Computed values

intermetallic RhCu3 (Pmm2, #25) by r²SCAN -> resistivity ρ at 300 K 9.1 uOhm cm
Sc2GeTe (R3m, #160) by r²SCAN (remark: doubtful) -> resistivity ρ at 300 K 41.5 uOhm cm
intermetallic CuRh2Pt (I-4m2, #119) by r²SCAN -> resistivity ρ at 300 K 8.3 uOhm cm
yttrium palladium arsenide (YPd2As2) (P-3m1, #164) by GGA-PBEsol -> resistivity ρ at 300 K 26.1 uOhm cm
tantalum niobium molybdenum phosphide (TaNb2MoP4) (Pmm2, #25) by GGA-PBEsol -> resistivity ρ at 300 K 37.2 uOhm cm
intermetallic Ba4Cu (Pm-3m, #221), in the unit cell of Ba4Pt by GGA-PBEsol (remark: doubtful) -> resistivity ρ at 300 K 103.0 uOhm cm
intermetallic V3Rh5 (Amm2, #38) by GGA-PBEsol -> resistivity ρ at 300 K 43.2 uOhm cm
BaCo2B2 (I4/mmm) by r²SCAN -> resistivity ρ at 300 K 23.9 uOhm cm
intermetallic Ca2CdAl7 (P4mm, #99) by GGA-PBEsol -> resistivity ρ at 300 K 22.0 uOhm cm
niobium titanium molybdenum boride (NbTi2MoB4) (Amm2, #38) by r²SCAN -> resistivity ρ at 300 K 16.9 uOhm cm
IrAl2 (P-62m) by r²SCAN -> resistivity ρ at 300 K 10.2 uOhm cm
intermetallic ScAuAg2 (I4/mmm, #139) by GGA-PBEsol -> resistivity ρ at 300 K 13.0 uOhm cm
intermetallic PdIn2 (I4/mcm, #140) by r²SCAN -> resistivity ρ at 300 K 15.2 uOhm cm
intermetallic TiGaAl (P4/nmm, #129), in the unit cell of HfGaAl by r²SCAN -> resistivity ρ at 300 K 41.6 uOhm cm
intermetallic ScRhAgAu (Pmmm, #47) by GGA-PBEsol -> resistivity ρ at 300 K 9.0 uOhm cm
zirconium niobium tungsten phosphide (ZrNb2WP4) (Pmm2, #25), in the unit cell of TaNb2WP4 by GGA-PBEsol -> resistivity ρ at 300 K 43.4 uOhm cm
lanthanum aluminum silicide (LaAlSi2) (P-3m1, #164) by GGA-PBEsol -> resistivity ρ at 300 K 25.6 uOhm cm
intermetallic Cu3Ag (P-6m2, #187) by GGA-PBEsol -> resistivity ρ at 300 K 2.9 uOhm cm
intermetallic BaMg2Pt (R3m, #160) by GGA-PBEsol -> resistivity ρ at 300 K 34.6 uOhm cm
intermetallic Rh3Al (P4/mbm, #127) by r²SCAN -> resistivity ρ at 300 K 17.6 uOhm cm
strontium iridium germanide (Sr2IrGe) (Amm2, #38) by GGA-PBEsol -> resistivity ρ at 300 K 37.6 uOhm cm
hafnium palladium nitride (Hf2PdN) (P63/mmc, #194) by r²SCAN -> resistivity ρ at 300 K 50.3 uOhm cm
Ti2CSi (Imm2, #44) by GGA-PBEsol (remark: doubtful: the cells may differ in a second way, such as a distortion that only some of them made, so their differences needn't come from the stated change) -> resistivity ρ at 300 K 68.9 uOhm cm
intermetallic SrZrAg2Zn2 (P-3m1, #164) by r²SCAN -> resistivity ρ at 300 K 36.4 uOhm cm
intermetallic ZrIn2Al (I4/mmm, #139) by GGA-PBEsol -> resistivity ρ at 300 K 11.7 uOhm cm
intermetallic LaGa2 (I41/amd, #141) by r²SCAN -> resistivity ρ at 300 K 66.5 uOhm cm
TaMoGe2Si2 (C2/m) by r²SCAN -> resistivity ρ at 300 K 18.1 uOhm cm
intermetallic RhCu (R-3m, #166) by GGA-PBEsol -> resistivity ρ at 300 K 9.2 uOhm cm
Nb2WMoC4 (P3m1) by r²SCAN -> resistivity ρ at 300 K 34.7 uOhm cm
intermetallic SrHfPd2 (P4/mmm, #123) by r²SCAN -> resistivity ρ at 300 K 15.8 uOhm cm
intermetallic IrRuCuAl (F-43m, #216) by GGA-PBEsol -> resistivity ρ at 300 K 18.3 uOhm cm
hafnium zirconium oxide (HfZrO) (P3m1, #156), +1.2% [0001]/[1-100] shear strain by GGA-PBEsol -> resistivity ρ at 300 K 24.0 uOhm cm